Calculated properties

the gas-phase dissociative electron attachment e⁻ + TeO2F → TeO2 + F⁻ was studied in ωB97M-V//ωB97X-D3(BJ) (remark: not checked against measurements), where its thermochemical threshold energy at 0 K equals -0.75 eV.

the gas-phase dissociative ionization e⁻ + Si(allyl)F3 → Si(allyl)F2⁺ + F + 2 e⁻ was studied in CCSD(T)//ωB97X-D3(BJ) (remark: not checked against measurements), where its thermochemical threshold energy at 0 K equals 14.29 eV.

Within ωB97M-V//ωB97X-D3(BJ), the gas-phase ion-pair formation e⁻ + AlEtCl2 → AlEtCl⁺ + Cl⁻ + e⁻ (remark: not checked against measurements) is found to have a thermochemical threshold energy at 0 K of 8.31 eV.

the gas-phase dissociative ionization e⁻ + ZnMe(nBu) → ZnMe⁺ + nBu + 2 e⁻ was studied in CCSD(T)//ωB97X-D3(BJ) (remark: not checked against measurements), where its thermochemical threshold energy at 0 K equals 10.32 eV.

the reaction TiCl₃(O₂CH)(g) + e⁻ → TiCl₃⁻(g) + O₂CH(g) was studied in PBE0-D3(BJ)//ωB97X-D3(BJ) (remark: not checked against measurements), where its thermochemical threshold energy at 0 K equals 1.76 eV.

Within B2GP-PLYP-D3(BJ)//ωB97X-D3(BJ), the Y⁺ + O + 2e⁻ channel of gas-phase YO electron ionization (remark: not checked against measurements; a ground state's spin is unsure) is found to have a thermochemical threshold energy at 0 K of 13.34 eV.

electron-attachment-induced dissociation of gaseous SnF into Sn⁻ and a neutral fluorine atom was studied in r2SCAN-D4//ωB97X-D3(BJ) (remark: not checked against measurements), where its thermochemical threshold energy at 0 K equals 3.62 eV.

Within ωB97M-V//ωB97X-D3(BJ), the gas-phase dissociative electron attachment e⁻ + InPhCl2 → InCl2 + Ph⁻ (remark: not checked against measurements) is found to have a thermochemical threshold energy at 0 K of 2.01 eV.

the gas-phase ion-pair formation e⁻ + Cu(acac)(C2H4) → Cu(acac)⁻ + C2H4⁺ + e⁻ (acac: acetylacetonato) was studied in ωB97M-V//ωB97X-D3(BJ) (remark: not checked against measurements), where its thermochemical threshold energy at 0 K equals 11.43 eV.

the reaction AlI₃(g) + e⁻ → AlI₂⁺(g) + I⁻(g) + e⁻ was studied in ωB97M-V//ωB97X-D3(BJ) (remark: not checked against measurements), where its thermochemical threshold energy at 0 K equals 7.53 eV.

dissociative electron attachment to gas-phase RuF(CO) yielding Ru(CO)⁻ + F was studied in CCSD(T)//ωB97X-D3(BJ) (remark: not checked against measurements; spin-contaminated), where its thermochemical threshold energy at 0 K equals 3.06 eV.

the gas-phase dissociative electron attachment e⁻ + Cu(NHMe) → Cu + NHMe⁻ was studied in r2SCAN-D4//ωB97X-D3(BJ) (remark: not checked against measurements), where its thermochemical threshold energy at 0 K equals 1.92 eV.

the gas-phase dissociative electron attachment e⁻ + Ni(NMe2)2 → Ni(NMe2) + NMe2⁻ was studied in r2SCAN-D4//ωB97X-D3(BJ) (remark: not checked against measurements; a ground state's spin is unsure), where its thermochemical threshold energy at 0 K equals 2.52 eV.

Within PBE0-D3(BJ)//ωB97X-D3(BJ), the gas-phase dissociative electron attachment e⁻ + SnMe2(OH) → SnMe(OH)⁻ + CH3 (remark: not checked against measurements) is found to have a thermochemical threshold energy at 0 K of 0.64 eV.

Within PBE0-D3(BJ)//ωB97X-D3(BJ), the gas-phase dissociative electron attachment e⁻ + AlMe3(NMe3) → AlMe2(NMe3) + CH3⁻ (remark: not checked against measurements) is found to have a thermochemical threshold energy at 0 K of 3.59 eV.

the reaction OsI₄(g) + e⁻ → OsI₃⁺(g) + I⁻(g) + e⁻ was studied in r2SCAN-D4//ωB97X-D3(BJ) (remark: not checked against measurements), where its thermochemical threshold energy at 0 K equals 7.05 eV.

the gas-phase dissociative electron attachment e⁻ + NiF(acac) → NiF⁻ + acac (acac: acetylacetonato) was studied in r2SCAN-D4//ωB97X-D3(BJ) (remark: not checked against measurements; a ground state's spin is unsure), where its thermochemical threshold energy at 0 K equals 2.90 eV.

the dissociative (e,2e) reaction of gas-phase InH₂(AsH₃) leading to neutral InH(AsH₃) and the H⁺ ion was studied in CCSD(T)//ωB97X-D3(BJ) (remark: not checked against measurements), where its thermochemical threshold energy at 0 K equals 15.09 eV.

Within B2GP-PLYP-D3(BJ)//ωB97X-D3(BJ), the gas-phase dissociative electron attachment e⁻ + nPrCOOH → CH3CH2CHC(O)OH⁻ + H (parent molecule: butyric acid) (remark: not checked against measurements) is found to have a thermochemical threshold energy at 0 K of 2.33 eV.

the gas-phase dissociative electron attachment e⁻ + RuF4 → RuF3 + F⁻ was studied in ωB97M-V//ωB97X-D3(BJ) (remark: not checked against measurements), where its thermochemical threshold energy at 0 K equals -0.06 eV.

Within PBE0-D3(BJ)//ωB97X-D3(BJ), electron-impact cracking of SeH(CF₃) gas to SeH⁺ + CF₃ + 2e⁻ (remark: not checked against measurements) is found to have a thermochemical threshold energy at 0 K of 12.42 eV.

Within ωB97M-V//ωB97X-D3(BJ), the gas-phase dissociative ionization e⁻ + MoO2(acac)2 → MoO(acac)2 + O⁺ + 2 e⁻ (acac: acetylacetonato) (remark: not checked against measurements; far from the other functionals) is found to have a thermochemical threshold energy at 0 K of 18.77 eV.

Within r2SCAN-D4//ωB97X-D3(BJ), the gas-phase dissociative electron attachment e⁻ + ZrCp2Cl2 → ZrCpCl2⁻ + Cp (remark: not checked against measurements; a ground state's spin is unsure) is found to have a thermochemical threshold energy at 0 K of 2.55 eV.

the gas-phase dissociative electron attachment e⁻ + Mg(iPr-amd)2 → Mg(iPr-amd)⁻ + iPr-amd (iPr-amd: N,N'-diisopropylacetamidinato) was studied in B2GP-PLYP-D3(BJ)//ωB97X-D3(BJ) (remark: not checked against measurements), where its thermochemical threshold energy at 0 K equals 4.33 eV.

Within B2GP-PLYP-D3(BJ)//ωB97X-D3(BJ), the gas-phase dissociative ionization e⁻ + TiCl4(NH3) → TiCl3(NH3) + Cl⁺ + 2 e⁻ (remark: not checked against measurements) is found to have a thermochemical threshold energy at 0 K of 16.27 eV.

Within ωB97M-V//ωB97X-D3(BJ), the gas-phase dissociative electron attachment e⁻ + SnCl2I → SnClI + Cl⁻ (remark: not checked against measurements) is found to have a thermochemical threshold energy at 0 K of -1.57 eV.

Within B2GP-PLYP-D3(BJ)//ωB97X-D3(BJ), the gas-phase dissociative electron attachment e⁻ + Zr(allyl)Cl3 → ZrCl3⁻ + allyl (remark: not checked against measurements; a ground state's spin is unsure; spin-contaminated) is found to have a thermochemical threshold energy at 0 K of 1.55 eV.

the gas-phase dissociative ionization e⁻ + Rh(MeCp)2 → Rh(MeCp) + MeCp⁺ + 2 e⁻ was studied in B2GP-PLYP-D3(BJ)//ωB97X-D3(BJ) (remark: not checked against measurements; a ground state's spin is unsure), where its thermochemical threshold energy at 0 K equals 12.09 eV.

Within ωB97M-V//ωB97X-D3(BJ), the gas-phase dissociative ionization e⁻ + EtOH → OEt + H⁺ + 2 e⁻ (parent molecule: ethanol) (remark: a structure keeps a stray imaginary mode) is found to have a thermochemical threshold energy at 0 K of 17.77 eV.

the gas-phase dissociative ionization e⁻ + HfCl(NH2)3 → HfCl(NH2)2 + NH2⁺ + 2 e⁻ was studied in ωB97M-V//ωB97X-D3(BJ) (remark: not checked against measurements), where its thermochemical threshold energy at 0 K equals 15.76 eV.

the gas-phase ion-pair formation e⁻ + GaMe2(hfac) → GaMe(hfac)⁺ + CH3⁻ + e⁻ (hfac: hexafluoroacetylacetonato) was studied in ωB97M-V//ωB97X-D3(BJ) (remark: not checked against measurements), where its thermochemical threshold energy at 0 K equals 9.64 eV.

the gas-phase dissociative electron attachment e⁻ + Ti(NMe2)2(OH)2 → Ti(NMe2)(OH)2 + NMe2⁻ was studied in B2GP-PLYP-D3(BJ)//ωB97X-D3(BJ) (remark: not checked against measurements), where its thermochemical threshold energy at 0 K equals 2.78 eV.